DFT results

We ran HSE06@PBE on the (101) surface of NaGaTe2 in I4/mcm (7.8 Å film) and found that its calculated energy band gap is 1.74 eV.

We ran DFT-PBEsol on a neutral missing Mg atom (VMg) in ordered Mg₀.₅Cd₀.₂₅Zn₀.₂₅O in P4/mmm, tetragonal (supercell of 32 atoms) and found that its mean outward displacement of first-shell atoms from the defect site is 0.174 Å and its maximum change in position of a host atom is 0.180 Å.

When Al1 In1 N3 Sc1 (112̄0) in P3m1, trigonal (9.4 Å thin film) is calculated with DFT-PBE, the electron affinity χ is 3.79 eV.

When alpha-zirconium (101̄1) in P6₃/mmc, hexagonal (19.7 Å thin film) is calculated with DFT-r2SCAN, the vacuum work function is 3.80 eV. Experimentally, Zr (P63/mmc) has a work function of 4.05 eV (thermionic).